Formula, Symmetry, System, Functional, Remark, Result
HfScCu2Si2, P21/m, -, PET-OMAD-S (machine-learned potential), -, Voigt–Reuss–Hill shear modulus 65.17 GPa; Hill Young's modulus EH 167.2 GPa; Poisson's ratio νH in the Hill approximation 0.283; aggregate compressional wave velocity VP 5.355 km s⁻¹; transverse acoustic velocity vT in polycrystalline form 2.947 km s⁻¹; elastic-constant Debye temperature TD 396.5 K
TiAlBr6, R-3, -, PET-OMat-S (machine-learned potential), -, Voigt–Reuss–Hill shear modulus 21.97 GPa; Hill Young's modulus EH 51.75 GPa; C11 48.23 GPa; C12 5.92 GPa; C13 18.37 GPa; C33 67.97 GPa
Li2LaSi2, P4/mmm, -, PET-OMAD-S (machine-learned potential), -, Voigt–Reuss–Hill shear modulus 28.21 GPa; Hill Young's modulus EH 69.49 GPa; C11 85.43 GPa; C12 61.79 GPa; C13 20.03 GPa; C33 49.77 GPa
InSeO3F, P-1, -, SevenNet-0 (machine-learned potential), -, Voigt–Reuss–Hill shear modulus 20.66 GPa; Hill Young's modulus EH 54.60 GPa; Poisson's ratio νH in the Hill approximation 0.321; aggregate compressional wave velocity VP 4.119 km s⁻¹; transverse acoustic velocity vT in polycrystalline form 2.113 km s⁻¹; elastic-constant Debye temperature TD 282.0 K
Ta4V5, P-3m1, on the lattice of Ta4Nb5, SevenNet-0 (machine-learned potential), -, Voigt–Reuss–Hill shear modulus 20.49 GPa; Hill Young's modulus EH 57.11 GPa; C11 110.6 GPa; C12 73.41 GPa; C13 76.71 GPa; C33 133.4 GPa
Ga5P2AsSb2, Imm2, -, PBEsol, -, Voigt–Reuss–Hill shear modulus 39.65 GPa; Hill Young's modulus EH 99.00 GPa; Poisson's ratio νH in the Hill approximation 0.248; HV (empirical estimate) 5.987 GPa; aggregate compressional wave velocity VP 4.827 km s⁻¹
Sr2CuAuO4, C2/m, -, PBEsol, -, Voigt–Reuss–Hill shear modulus 33.82 GPa; Hill Young's modulus EH 90.48 GPa; Poisson's ratio νH in the Hill approximation 0.338; aggregate compressional wave velocity VP 4.441 km s⁻¹; transverse acoustic velocity vT in polycrystalline form 2.199 km s⁻¹
Ca2Cu2Cr2TeS5, Pm, -, PBEsol, -, Voigt–Reuss–Hill shear modulus 31.42 GPa; Hill Young's modulus EH 81.23 GPa; maximum site-projected spin moment 2.802 Bohr magnetons; Poisson's ratio νH in the Hill approximation 0.293; aggregate compressional wave velocity VP 4.889 km s⁻¹; transverse acoustic velocity vT in polycrystalline form 2.647 km s⁻¹
BaPbBr, R-3m, -, rev-vdW-DF2, -, Voigt–Reuss–Hill shear modulus 11.71 GPa; Hill Young's modulus EH 30.89 GPa; C11 45.36 GPa; C12 26.87 GPa; C13 21.25 GPa; C33 32.81 GPa
Mn5Rh, Cmmm, -, MACE-MPA-0 (machine-learned potential), -, Voigt–Reuss–Hill shear modulus 82.34 GPa; Hill Young's modulus EH 202.0 GPa; highest Gamma-point phonon wavenumber of the calculated cell 192.1 cm⁻¹; Poisson's ratio νH in the Hill approximation 0.227; aggregate compressional wave velocity VP 5.179 km s⁻¹; transverse acoustic velocity vT in polycrystalline form 3.078 km s⁻¹
CaSnN2, Pmmn, -, PBEsol, -, Voigt–Reuss–Hill shear modulus 46.85 GPa; Hill Young's modulus EH 121.5 GPa; Poisson's ratio νH in the Hill approximation 0.297; aggregate compressional wave velocity VP 5.632 km s⁻¹; transverse acoustic velocity vT in polycrystalline form 3.025 km s⁻¹
Nb2Rh2AlSb, I-42d, on the lattice of Nb2Rh2InSb, PBEsol, -, Voigt–Reuss–Hill shear modulus 66.23 GPa; Hill Young's modulus EH 172.1 GPa; C11 222.4 GPa; C12 105.5 GPa; C13 103.8 GPa
PdCo2Pt5Ni2, P2/m, -, EAM (force field), -, Voigt–Reuss–Hill shear modulus 63.94 GPa; Hill Young's modulus EH 176.0 GPa; Poisson's ratio νH in the Hill approximation 0.377; aggregate compressional wave velocity VP 4.418 km s⁻¹; transverse acoustic velocity vT in polycrystalline form 1.967 km s⁻¹; elastic-constant Debye temperature TD 279.3 K
Ni2AgAl4, R3m, -, EAM (force field), doubtful: it relaxed to a cell whose proportions differ from the given one's by over 8%, Voigt–Reuss–Hill shear modulus 36.40 GPa; Hill Young's modulus EH 97.37 GPa; C11 158.3 GPa; C12 78.37 GPa; C13 67.85 GPa; C33 154.4 GPa
Pd7Tl, Fm-3m, -, PET-MAD-S 1.6 (machine-learned potential), -, Voigt–Reuss–Hill shear modulus 34.04 GPa; Hill Young's modulus EH 95.01 GPa; C11 176.6 GPa; C12 139.0 GPa; C44 50.62 GPa; Poisson's ratio νH in the Hill approximation 0.396
InGaMgSe4, R3m, -, PBEsol+D3, -, Voigt–Reuss–Hill shear modulus 10.61 GPa; Hill Young's modulus EH 29.75 GPa; C11 77.49 GPa; C12 40.56 GPa; C13 35.65 GPa